First-principles data

transition-state theory with Eckart tunneling on PW6B95-D3(BJ)//ωB97X-D3(BJ) run on gas-phase abstraction step Al(CH₃CH(CH₃)O)(CH₃)₂ + O → Al(CH₃CH(CH₂)O)(CH₃)₂ + OH (remark: in ωB97M-V at 300 °C it's limited by collisions, so only an upper bound; overstated, as the saddle lies below the reactants; the pair may be trapped as a complex) finished: decadic logarithm of the reaction rate constant in cm³ per molecule per second at 100 °C in the high-pressure limit = -9.3, decadic logarithm of the reaction rate constant in cm³ per molecule per second at 200 °C in the high-pressure limit = -9.2, decadic logarithm of the reaction rate constant in cm³ per molecule per second at 300 °C in the high-pressure limit = -9.2, decadic logarithm of the reaction rate constant in cm³ per molecule per second at 400 °C in the high-pressure limit = -9.1
transition-state theory with Eckart tunneling on ωB97M-V//ωB97X-D3(BJ) run on gas-phase addition Mo((CH3)3CN)2Cl2 + Si2H6 → Mo(SiH3NC(CH3)3)((CH3)3CN)(SiH3)Cl2 (remark: not checked against measurements; may be far slower at low pressure) finished: decadic logarithm of the reaction rate constant in cm³ per molecule per second at 100 °C in the high-pressure limit = -31.0, decadic logarithm of the reaction rate constant in cm³ per molecule per second at 200 °C in the high-pressure limit = -27.8, decadic logarithm of the reaction rate constant in cm³ per molecule per second at 300 °C in the high-pressure limit = -25.6, decadic logarithm of the reaction rate constant in cm³ per molecule per second at 400 °C in the high-pressure limit = -24.1
transition-state theory with Eckart tunneling on ωB97M-V//ωB97X-D3(BJ) run on gas-phase silylation MoH2(EtCp)2 + SiH4 → MoH(EtCp)2(SiH3) + H2 (remark: not checked against measurements) finished: decadic logarithm of the reaction rate constant in cm³ per molecule per second at 100 °C in the high-pressure limit = -42.8, decadic logarithm of the reaction rate constant in cm³ per molecule per second at 200 °C in the high-pressure limit = -36.8, decadic logarithm of the reaction rate constant in cm³ per molecule per second at 300 °C in the high-pressure limit = -32.8, decadic logarithm of the reaction rate constant in cm³ per molecule per second at 400 °C in the high-pressure limit = -30.0
transition-state theory with Eckart tunneling on r²SCAN-D4//ωB97X-D3(BJ) run on abstraction reaction HfF₄ + GeH₃ → HfF₃ + GeH₃F in the gas phase (remark: not checked against measurements; strong spin-orbit coupling is left out) finished: decadic logarithm of the reaction rate constant in cm³ per molecule per second at 100 °C in the high-pressure limit = -27.8, decadic logarithm of the reaction rate constant in cm³ per molecule per second at 200 °C in the high-pressure limit = -23.8, decadic logarithm of the reaction rate constant in cm³ per molecule per second at 300 °C in the high-pressure limit = -21.4, decadic logarithm of the reaction rate constant in cm³ per molecule per second at 400 °C in the high-pressure limit = -19.9
transition-state theory with Eckart tunneling on ωB97M-V//ωB97X-D3(BJ) run on insertion reaction SiCl(CH₃)₃ + SiF₂ → CH₃SiCl(CH₃)SiF₂CH₃ in the gas phase (remark: this method missed its lab check on rates; may be far slower at low pressure) finished: decadic logarithm of the reaction rate constant in cm³ per molecule per second at 100 °C in the high-pressure limit = -36.9, decadic logarithm of the reaction rate constant in cm³ per molecule per second at 200 °C in the high-pressure limit = -32.3, decadic logarithm of the reaction rate constant in cm³ per molecule per second at 300 °C in the high-pressure limit = -29.2, decadic logarithm of the reaction rate constant in cm³ per molecule per second at 400 °C in the high-pressure limit = -27.0
transition-state theory with Eckart tunneling on PW6B95-D3(BJ)//ωB97X-D3(BJ) run on gas-phase ligand exchange Ir(CH2CHCHCH2)Cp + AlCl3 → Ir(CH2CHCHCH2)Cl + AlCpCl2 (remark: not checked against measurements; in ωB97M-V at 300 °C it's limited by the products' separation, so only an upper bound; the pair may be trapped as a complex) finished: decadic logarithm of the reaction rate constant in cm³ per molecule per second at 100 °C in the high-pressure limit = -28.6, decadic logarithm of the reaction rate constant in cm³ per molecule per second at 200 °C in the high-pressure limit = -24.1, decadic logarithm of the reaction rate constant in cm³ per molecule per second at 300 °C in the high-pressure limit = -21.2, decadic logarithm of the reaction rate constant in cm³ per molecule per second at 400 °C in the high-pressure limit = -19.2
transition-state theory with Eckart tunneling on ωB97M-V//ωB97X-D3(BJ) run on vapor-phase oxidative addition (OA) step Co(CH₂CHCH₂)(CO)₂ + CH₃OH → CoH(CH₂CHCH₂)(CH₃O)(CO)₂ (remark: this method missed its lab check on rates; may be far slower at low pressure) finished: decadic logarithm of the reaction rate constant in cm³ per molecule per second at 100 °C in the high-pressure limit = -33.3, decadic logarithm of the reaction rate constant in cm³ per molecule per second at 200 °C in the high-pressure limit = -29.4, decadic logarithm of the reaction rate constant in cm³ per molecule per second at 300 °C in the high-pressure limit = -26.8, decadic logarithm of the reaction rate constant in cm³ per molecule per second at 400 °C in the high-pressure limit = -25.0
transition-state theory with Eckart tunneling on ωB97M-V//ωB97X-D3(BJ) run on ligand-exchange pathway from YCl₃ + SiH₂Cl₂ to YHCl₂ + SiHCl₃ in the gas phase (remark: not checked against measurements; in ωB97M-V at 300 °C it's limited by the products' separation, so only an upper bound) finished: decadic logarithm of the reaction rate constant in cm³ per molecule per second at 100 °C in the high-pressure limit = -27.8, decadic logarithm of the reaction rate constant in cm³ per molecule per second at 200 °C in the high-pressure limit = -23.7, decadic logarithm of the reaction rate constant in cm³ per molecule per second at 300 °C in the high-pressure limit = -21.0, decadic logarithm of the reaction rate constant in cm³ per molecule per second at 400 °C in the high-pressure limit = -19.2
transition-state theory with Eckart tunneling on PBE0-D3(BJ)//ωB97X-D3(BJ) run on the gas-phase ligand exchange RhF6 + Zn(C2H5)2 → Rh(C2H5)F5 + Zn(C2H5)F (remark: not checked against measurements; in ωB97M-V at 300 °C it's limited by collisions, so only an upper bound; overstated, as the saddle lies below the reactants; the pair may be trapped as a complex; another path may be far faster) finished: decadic logarithm of the reaction rate constant in cm³ per molecule per second at 100 °C in the high-pressure limit = -9.6, decadic logarithm of the reaction rate constant in cm³ per molecule per second at 200 °C in the high-pressure limit = -9.6, decadic logarithm of the reaction rate constant in cm³ per molecule per second at 300 °C in the high-pressure limit = -9.5, decadic logarithm of the reaction rate constant in cm³ per molecule per second at 400 °C in the high-pressure limit = -9.5
transition-state theory with Eckart tunneling on PW6B95-D3(BJ)//ωB97X-D3(BJ) run on the gas-phase protolysis MoCp2Cl2 + N2H4 → Mo(NH2NH)Cp2Cl + HCl (remark: the same calculation in ωB97M-V missed its lab check on rates) finished: decadic logarithm of the reaction rate constant in cm³ per molecule per second at 100 °C in the high-pressure limit = -28.1, decadic logarithm of the reaction rate constant in cm³ per molecule per second at 200 °C in the high-pressure limit = -25.4, decadic logarithm of the reaction rate constant in cm³ per molecule per second at 300 °C in the high-pressure limit = -23.5, decadic logarithm of the reaction rate constant in cm³ per molecule per second at 400 °C in the high-pressure limit = -22.2
transition-state theory with Eckart tunneling on ωB97M-V//ωB97X-D3(BJ) run on reaction Rh(acac)(cod)(g) + SiHCl₃(g) → Rh(SiCl₃)(cod)(g) + Hacac(g), Hacac: acetylacetone (enol), acac: acetylacetonate, cod: 1,5-cyclooctadiene (remark: not checked against measurements) finished: decadic logarithm of the reaction rate constant in cm³ per molecule per second at 100 °C in the high-pressure limit = -24.2, decadic logarithm of the reaction rate constant in cm³ per molecule per second at 200 °C in the high-pressure limit = -22.2, decadic logarithm of the reaction rate constant in cm³ per molecule per second at 300 °C in the high-pressure limit = -20.9, decadic logarithm of the reaction rate constant in cm³ per molecule per second at 400 °C in the high-pressure limit = -20.0
transition-state theory with Eckart tunneling on PW6B95-D3(BJ)//ωB97X-D3(BJ) run on gas-phase reaction SiH₂I₂ + H₂O₂ → SiHI₂OOH + H₂ (remark: the same calculation in ωB97M-V missed its lab check on rates) finished: decadic logarithm of the reaction rate constant in cm³ per molecule per second at 100 °C in the high-pressure limit = -32.3, decadic logarithm of the reaction rate constant in cm³ per molecule per second at 200 °C in the high-pressure limit = -28.6, decadic logarithm of the reaction rate constant in cm³ per molecule per second at 300 °C in the high-pressure limit = -26.1, decadic logarithm of the reaction rate constant in cm³ per molecule per second at 400 °C in the high-pressure limit = -24.3
transition-state theory with Eckart tunneling on ωB97M-V//ωB97X-D3(BJ) run on the gas-phase ligand exchange Cu(P(CH3)3)(acac) + SiH2Cl2 → Cu(P(CH3)3)Cl + SiH2ClOC(CH3)(CHC(CH3)(O)), acac: acetylacetonate (remark: not checked against measurements; overstated, as the saddle lies below the reactants) finished: decadic logarithm of the reaction rate constant in cm³ per molecule per second at 100 °C in the high-pressure limit = -17.5, decadic logarithm of the reaction rate constant in cm³ per molecule per second at 200 °C in the high-pressure limit = -17.3, decadic logarithm of the reaction rate constant in cm³ per molecule per second at 300 °C in the high-pressure limit = -17.1, decadic logarithm of the reaction rate constant in cm³ per molecule per second at 400 °C in the high-pressure limit = -17.0
transition-state theory with Eckart tunneling on PW6B95-D3(BJ)//ωB97X-D3(BJ) run on ligand-exchange pathway from TaH₃F₂ + SiH₄ to TaH₄F + SiH₃F in the gas phase (remark: not checked against measurements) finished: decadic logarithm of the reaction rate constant in cm³ per molecule per second at 100 °C in the high-pressure limit = -26.0, decadic logarithm of the reaction rate constant in cm³ per molecule per second at 200 °C in the high-pressure limit = -23.4, decadic logarithm of the reaction rate constant in cm³ per molecule per second at 300 °C in the high-pressure limit = -21.7, decadic logarithm of the reaction rate constant in cm³ per molecule per second at 400 °C in the high-pressure limit = -20.4
transition-state theory with Eckart tunneling on PW6B95-D3(BJ)//ωB97X-D3(BJ) run on ligand-exchange pathway from Al(CH₃)₂Cl + TiCl₄ to Al(CH₃)Cl₂ + Ti(CH₃)Cl₃ in the gas phase (remark: not checked against measurements; part of the path wasn't followed, so the barrier may be higher; overstated, as the saddle lies below the reactants) finished: decadic logarithm of the reaction rate constant in cm³ per molecule per second at 100 °C in the high-pressure limit = -14.3, decadic logarithm of the reaction rate constant in cm³ per molecule per second at 200 °C in the high-pressure limit = -14.4, decadic logarithm of the reaction rate constant in cm³ per molecule per second at 300 °C in the high-pressure limit = -14.4, decadic logarithm of the reaction rate constant in cm³ per molecule per second at 400 °C in the high-pressure limit = -14.4
transition-state theory with Eckart tunneling on r²SCAN-D4//ωB97X-D3(BJ) run on the gas-phase protolysis TiCpCl3 + N2H4 → Ti(NH2NH)Cl3 + CpH (remark: the same calculation in ωB97M-V missed its lab check on rates) finished: decadic logarithm of the reaction rate constant in cm³ per molecule per second at 100 °C in the high-pressure limit = -24.8, decadic logarithm of the reaction rate constant in cm³ per molecule per second at 200 °C in the high-pressure limit = -23.0, decadic logarithm of the reaction rate constant in cm³ per molecule per second at 300 °C in the high-pressure limit = -21.7, decadic logarithm of the reaction rate constant in cm³ per molecule per second at 400 °C in the high-pressure limit = -20.7